atomic I adsorbed on Si-terminated CoSi2(111) precovered with 3.4 (EtCp) per nm², surface cell area 1.49 nm² / rev-vdW-DF2 (remark: the layer has a lower arrangement that the search missed) / d_min(I–Co), adsorbate I to surface Co: 2.70 Å / d_min(I–Si), adsorbate I to surface Si: 2.89 Å